## ordered MnSe0.5Te0.5 (#187), lattice fixed to that of Mn2STe
GGA-PBEsol results
remark: doubtful
electronic density of states near the Fermi level (within about 0.2 eV): 0.212 states/eV per atom

## PdAuAgBi (#166), at 5 gigapascals
LDA results
electronic density of states near the Fermi level (within about 0.2 eV): 0.294 states/eV per atom

## W2MoSi6 (#12), [001] axis strained by +2.4%, remaining dimensions unchanged
BLYP results
remark: doubtful
electronic density of states near the Fermi level (within about 0.2 eV): 0.088 states/eV per atom

## WTi2VSi4 (#25), (001) biaxial strain, ε = -2.25%
WC results
electronic density of states near the Fermi level (within about 0.2 eV): 0.605 states/eV per atom

## CsCuI3 (#194)
r²SCAN results
electronic density of states near the Fermi level (within about 0.2 eV): 0.719 states/eV per atom

## ZrVC2 (#123), lattice fixed to that of ZrTaC2
PW91 results
electronic density of states near the Fermi level (within about 0.2 eV): 0.562 states/eV per atom
mean Fermi speed: 3.532 10⁵ m/s

## lanthanum tritelluride (LaTe3), nanosheet, +1% equibiaxial in-plane strain
revPBE results
remark: doubtful
electronic density of states near the Fermi level (within about 0.2 eV): 0.254 states/eV per atom

## Cd5ZnP2BiAs (#38), (001) biaxial strain, ε = +3%
PBE+D4 results
electronic density of states near the Fermi level (within about 0.2 eV): 0.120 states/eV per atom

## WTiO4 (#44), (001) biaxial strain, ε = +3.6%
GGA-PBE results
electronic density of states near the Fermi level (within about 0.2 eV): 0.295 states/eV per atom

## TaVRu2 (#123), (001) biaxial strain, ε = -0.75%
revTPSS results
electronic density of states near the Fermi level (within about 0.2 eV): 0.884 states/eV per atom
mean Fermi speed: 3.727 10⁵ m/s

## HgZnAl6 (P4/mmm), +1.2% biaxial strain in the (110) plane
GGA-PBEsol results
electronic density of states near the Fermi level (within about 0.2 eV): 0.373 states/eV per atom
average of the two in-plane principal stresses (tension taken as positive): 1.346 GPa

## W3Mo5 (Cmm2), +2.4% uniaxial strain along [100]
LDA results
electronic density of states near the Fermi level (within about 0.2 eV): 0.631 states/eV per atom

## antiperovskite Co3ZnN
r²SCAN results
electronic density of states near the Fermi level (within about 0.2 eV): 0.528 states/eV per atom
spin polarisation near the Fermi level: -44.05 %
maximum spin magnetic moment on a single atom: 1.280 μ_B

## copper thiogallate (CuGaS2) (#156)
GGA-PBEsol results
electronic density of states near the Fermi level (within about 0.2 eV): 0.119 states/eV per atom

## Ni2Co5Pt3 (P3m1)
GGA-PBE results
electronic density of states near the Fermi level (within about 0.2 eV): 0.906 states/eV per atom
spin polarisation near the Fermi level: -53.69 %
maximum spin magnetic moment on a single atom: 1.875 μ_B

## Ni2GeSi (Pmn21)
GGA-PBEsol results
electronic density of states near the Fermi level (within about 0.2 eV): 0.289 states/eV per atom